First-principles data

r²SCAN+U gives F5 Mo1 Sr1 (C2/c, no. 15) an electric field gradient (EFG) V_zz at strontium nuclei of -4.55 ×10²¹ V/m², a η_Q(Sr) of 0.78, an abs(C_Q) for Sr of 33.6 MHz, a highest Sr NQR frequency of 5.31 MHz, an electric field gradient (EFG) V_zz at molybdenum nuclei of 9.30 ×10²¹ V/m² and a η_Q(Mo) of 1.